compound & symmetry & system & method & full width at half maximum of the emission band at room temperature for electron capture at charge +2 [eV] \\
\hline
YAG (yttrium aluminium garnet) & Ia$\bar{3}$d, No. 230 & W replacing Y (WY) & r2SCAN with HSE06 band edges & 0.73 \\